Computed values

Formula	Symmetry	Method	Spectral reflectance R(λ) at 450 nm [%]	Spectral reflectance R(λ) at 550 nm [%]	Spectral reflectance R(λ) at 633 nm [%]	Spectral reflectance R(λ) at 650 nm [%]
tetragonal AuHfIr	I4mm	r²SCAN	42	40	41	41